{"compound": "RhCl3* → RhCl2* + Cl* on Rh(111) already carrying 9.9 × 10¹⁴ Si adatoms/cm²", "system": "1.01 nm² cell", "method": "harmonic transition-state theory on optB88-vdW//rev-vdW-DF2", "remark": "the same calculation in rev-vdW-DF2 missed its lab check on clean surfaces' barriers; may be too fast, as any rise to the separated fragments isn't counted", "log10 of the reaction probability per collision from the gas (300 °C)": 0.0}
{"compound": "beta-Ga2O3", "system": "tin-calcium pair (Sn_Ga–Ca_Ga), charge +1, spin 1/2, on the Ga site with 6 O at a mean 2.00 Å and the Ga site with 6 O at a mean 2.00 Å, about C1 symmetry, nucleus: Sn with 6 O at 2.02 to 2.10 Å, part of the defect, 5.03 Å from the atom with the most spin", "method": "HSE06 hybrid DFT", "remark": "the isotropic part lacks core polarization", "principal ¹¹⁹Sn hyperfine value (smallest in size) [MHz]": 2.63, "principal ¹¹⁹Sn hyperfine value (middle in size) [MHz]": 3.52, "principal ¹¹⁹Sn hyperfine value (largest in size) [MHz]": 3.57}
{"compound": "the reaction Al(CH3)2F* → Al(CH3)2* + F* on Al/Ru-terminated RuAl(110)", "method": "r2SCAN+rVV10//rev-vdW-DF2", "remark": "this method puts whole depositions too far uphill; the slab's lower magnetic state isn't used", "reaction energy (each species adsorbed separately) [eV]": 0.60}
{"compound": "monoclinic ZrO2", "system": "scandium-niobium pair (Sc_Zr–Nb_Zr), in its lowest form at each charge", "method": "r2SCAN meta-GGA", "remark": "the pair may not be bound; the supercell may bias an open shell's anisotropy; not checked against measurements", "lowest principal value of the elastic dipole (positive if it expands the crystal) (charge -2, Fermi level at the valence band top) [eV]": -2.5, "middle principal value of the elastic dipole (positive if it expands the crystal) (charge -2, Fermi level at the valence band top) [eV]": -1.1, "highest principal value of the elastic dipole (positive if it expands the crystal) (charge -2, Fermi level at the valence band top) [eV]": 7.6}